- C1 W1 (space group P-6m2), isostructural with WC, tensile axis [0001], superposed isotropic pressure held at 8 GPa, remaining stresses relaxed, stress and strain with respect to the hydrostatically compressed crystal: r²SCAN (remark: past the first instability in r2SCAN) separation of the tungsten–carbon neighbours most extended by the load at 30% applied tensile strain 2.428 Å, separation of the tungsten–carbon neighbours most extended by the load at 32.5% applied tensile strain 2.450 Å, separation of the tungsten–carbon neighbours most extended by the load at 35% applied tensile strain 2.472 Å